PBE+D3(BJ) gives Ga3As2Sb(11-20) surface (P3m1) (8.3-Å-thick slab) an electron affinity of 3.94 eV. RPBE predicts that 3C-carborundum(110) surface (F-43m) (slab thickness 6.2 Å, H-passivated) has an electron affinity of 2.44 eV. LDA gives a sheet of ZrNCl (R-3m) (2 layers) an electron affinity of 4.92 eV. r2SCAN predicts that MgS2(11-20) surface (R-3m) (21.9-Å-thick slab) has an electron affinity of 3.93 eV. PBE+D3(BJ) predicts that indium(II) telluride(010) surface (C2/m) (4.4-Å-thick slab) has an electron affinity of 4.28 eV. LDA gives zinc-blende Si0.5Ge0.5(110) surface (slab thickness 9.8 Å, H-passivated) an electron affinity of 3.26 eV. PBE+D3 predicts that a two-dimensional crystal of dibismuth tritelluride (R-3m) (1 ML) has an electron affinity of 4.48 eV. Measurements on Bi2Te3 (R-3m) find an electron affinity of 5.2 eV. r2SCAN gives RbO(010) surface (Immm) (11.9-Å-thick slab) an electron affinity of 1.01 eV. r2SCAN predicts that wurtzite gallium monoarsenide(11-20) surface (P6_3mc) (6.0-Å-thick slab) has an electron affinity of 4.46 eV. In experiments on GaAs (cubic, F-43m), the electron affinity is 4.07 eV. r2SCAN predicts that lanthanum(III) hydride(110) surface (Fm-3m) (5.8-Å-thick slab) has an electron affinity of 1.37 eV. LDA gives ordered AlP0.5As0.5(100) surface (Pmn2_1) (3.9-Å-thick slab) an electron affinity of 4.01 eV. PBE+D3(BJ) gives a two-dimensional crystal of Sc2SeTe2 (R3m) (1 ML) (remark: doubtful) an electron affinity of 4.65 eV. r2SCAN0 predicts that the (11-20) surface of wurtzite InN (P63mc) (9.0 Å film) has an electron affinity of 4.41 eV. Measurements on InN (P63mc) find an electron affinity of 5.8 eV (approximate). LDA predicts that SnSi2Ge3(100) surface (I-4m2) (slab thickness 6.1 Å, H-passivated) has an electron affinity of 3.30 eV. PBE+D3(BJ) predicts that a two-dimensional crystal of ordered GaTe0.5Se0.5 (P3m1) (2-layer slab) has an electron affinity of 3.93 eV. PBEsol predicts that MgTaNbO6(100) surface (P-42_1m) (9.5-Å-thick slab) has an electron affinity of 5.16 eV. LDA gives the (110) surface of rock-salt RbBr (Fm-3m) (9.7 Å film) an electron affinity of 1.34 eV. PBE predicts that a (0001)-oriented surface of quartz (silicon(IV) oxide) (P3_221) (14.7-Å-thick slab) has an electron affinity of 4.73 eV. Experiment gives SiO2 (amorphous) an electron affinity of 0.9 eV (300 K, approximate). PBEsol gives ordered GaP0.5As0.5(11-20) surface (P3m1) (5.9-Å-thick slab) an electron affinity of 4.61 eV. PBEsol predicts that sodium bismuth disulfide(11-20) surface (R-3m) (12.0-Å-thick slab) has an electron affinity of 3.23 eV. PBEsol predicts that In4NP2As(11-20) surface (R3m) (10.1-Å-thick slab) has an electron affinity of 4.61 eV. r2SCAN gives a sheet of Sn2ScBiSb2Te8 (remark: doubtful) an electron affinity of 4.42 eV. PBE+D3 gives a two-dimensional crystal of BiSb3Se3Te3 (Pm) (1 ML) (remark: doubtful) an electron affinity of 4.22 eV. r2SCAN predicts that the (11-20) surface of GaAlSb2 (R3m) (6.6 Å film) has an electron affinity of 4.70 eV. HSE06@PBE gives cubic aluminum monophosphide(110) surface (11.7-Å-thick slab) an electron affinity of 4.18 eV. PBEsol predicts that lutetium(III) fluoride(0001) surface (P-3c1) (10.3-Å-thick slab) has an electron affinity of 1.92 eV. HSE06@PBE gives a two-dimensional crystal of H2Al2SO3 (remark: doubtful) an electron affinity of 1.02 eV. LAK gives the (010) surface of In2AlPAs2 (Cm) (8.3 Å film) an electron affinity of 3.81 eV. RPBE+D3(BJ) gives zinc-blende ZnTe(110) surface (10.9-Å-thick slab) an electron affinity of 3.40 eV. When ZnTe (cubic, F-43m) is measured, the electron affinity is 3.5 eV. PBEsol gives a two-dimensional crystal of iron trichloride (remark: not the ground state) an electron affinity of 6.71 eV. LDA gives a two-dimensional crystal of Zn2PI (R3m) (2-layer slab) (remark: doubtful) an electron affinity of 3.80 eV. PBEsol+D3(BJ) gives AlGaO3(11-20) surface (R3c) (7.3-Å-thick slab) an electron affinity of 4.83 eV.